1. Al4P3As [#160]: GFN1-xTB (tight binding) C44 30.89 GPa, Poisson's ratio (Voigt–Reuss–Hill average) 0.280, empirical Vickers hardness estimate 5.364 GPa, polycrystalline longitudinal sound velocity 6.606 km/s, transverse elastic wave velocity in the polycrystal 3.650 km/s, Debye temperature from elastic constants 435.7 K
2. Cd2HgS2Se [#160]: PBEsol C44 13.59 GPa, Poisson's ratio (Voigt–Reuss–Hill average) 0.374, polycrystalline longitudinal sound velocity 3.599 km/s, transverse elastic wave velocity in the polycrystal 1.615 km/s, Debye temperature from elastic constants 182.9 K
3. Rb3ScBr6 [R-3]: SevenNet-0 (machine-learned potential) C44 5.45 GPa, Poisson's ratio (Voigt–Reuss–Hill average) 0.345, polycrystalline longitudinal sound velocity 2.521 km/s, transverse elastic wave velocity in the polycrystal 1.228 km/s, Debye temperature from elastic constants 120.3 K
4. Al2TiSi2 [#164]: PET-MAD-S 1.6 (machine-learned potential) C44 62.74 GPa, Poisson's ratio (Voigt–Reuss–Hill average) 0.384, polycrystalline longitudinal sound velocity 6.936 km/s, transverse elastic wave velocity in the polycrystal 3.015 km/s, Debye temperature from elastic constants 395.4 K
5. Au2ZrYGe2 [#156]: MACE-MPA-0 (machine-learned potential) C44 58.95 GPa, Poisson's ratio (Voigt–Reuss–Hill average) 0.314, polycrystalline longitudinal sound velocity 3.852 km/s, transverse elastic wave velocity in the polycrystal 2.005 km/s, Debye temperature from elastic constants 245.3 K
6. CoSr2BaSi2O8 [#164]: CAM-B3LYP (remark: doubtful: the result may have an error that comes from the set-up or the analysis) C44 58.17 GPa
7. Zn4AgHf [#123]: PET-MAD-S 1.6 (machine-learned potential) C44 67.67 GPa, Poisson's ratio (Voigt–Reuss–Hill average) 0.330, polycrystalline longitudinal sound velocity 3.866 km/s, transverse elastic wave velocity in the polycrystal 1.946 km/s, Debye temperature from elastic constants 259.5 K
8. In5AsSb4 [#119]: r2SCAN C44 29.99 GPa, Poisson's ratio (Voigt–Reuss–Hill average) 0.283, empirical Vickers hardness estimate 3.481 GPa, polycrystalline longitudinal sound velocity 3.699 km/s, transverse elastic wave velocity in the polycrystal 2.034 km/s, Debye temperature from elastic constants 208.7 K